According to r²SCAN, Rb2KHg3F12 (P-1) has an electron effective mass along [01−1] of 2.2 m_e.

At the r²SCAN level, RbLiBiF6 (P-31c) shows an effective mass of conduction electrons within the a–b plane of 6.9 m_e and a conduction-band effective mass along c of 35 m_e.

According to r²SCAN, LaCeH2S2 (P-6m2) has an effective mass of conduction electrons within the a–b plane of 0.71 m_e and a conduction-band effective mass along c of 0.54 m_e.

According to r2SCAN+rVV10, Sr4PaN4 (C2/m) has an electron effective mass m_e* along the b direction of 1.3 m_e and a conduction-band effective mass along c of 11 m_e.

At the r2SCAN+rVV10 level, CaAg2F6 (P-1) shows a m_e* (16° from [11−1]) of 21 m_e and an electron effective mass at 20° from the normal to the bc plane of 30 m_e.

According to r²SCAN, RbNaBiF6 (P-31c) has an effective mass of conduction electrons within the a–b plane of 12 m_e and a conduction-band effective mass along c of 21 m_e.

According to r²SCAN, Fr2CuF8 (I4/mmm) has an effective mass of conduction electrons within the a–b plane of 47 m_e.

At the r2SCAN+U+rVV10 level, Fr2CoCl5 (I4mm) shows an effective mass of conduction electrons within the a–b plane of 2.5 m_e.

At the r2SCAN+rVV10 level, Cs6Cl5 (C2/m) shows a m_e* along a of 1.1 m_e, an effective electron mass along c* of 2.1 m_e and an electron effective mass m_e* along the b direction of 2.6 m_e.

At the r2SCAN+U level, Y2CoFeO6 (C2/m) shows an electron effective mass at 6° from the normal to the bc plane of 0.71 m_e, an electron effective mass m_e* along the b direction of 1.8 m_e and an electron effective mass m_e* at 6° from c of 2.0 m_e.

At the r²SCAN level, BaBiF6 (P42/mcm) shows an effective mass of conduction electrons within the a–b plane of 20 m_e.

According to r2SCAN+U, NaSr3MoO6 (C2/c) has a conduction-band effective mass along c of 1.3 m_e, an electron effective mass perpendicular to the bc plane of 1.7 m_e and an electron effective mass m_e* along the b direction of 22 m_e.